Calculated properties

Within DFT (PBEsol), Ti2TaSb in P4/mmm is found to have an E_form of -0.36 eV/atom.
Within r2SCAN+SOC, CaRhBi in Pnma (remark: doubtful: it includes the strain energy of another functional's geometry) is found to have an E_form of -0.61 eV/atom.
Within r2SCAN meta-GGA, Ta5Ru3 in P4/mmm is found to have an E_form of -0.31 eV/atom.
Within SevenNet-l3i5 (machine-learned potential), Pd2InSb in P21/c is found to have an E_form of -0.48 eV/atom.
Cs2OsO4 in I-42m was studied in MACE-MPA-0 (machine-learned potential), where its E_form equals -1.54 eV/atom.
Within optB86b-vdW, Nb2Zr2B3 in C2/m (remark: doubtful: it includes the strain energy of another functional's geometry) is found to have an E_form of -0.49 eV/atom.
Within DFT (PBEsol), CrPt2Al in P4/mmm is found to have an E_form of -0.56 eV/atom.
Within PET-MAD-S 1.6+D3(BJ) (machine-learned potential), a freestanding sheet of TaTe3 in P21/m (layer count 1) is found to have an E_form of -0.27 eV/atom.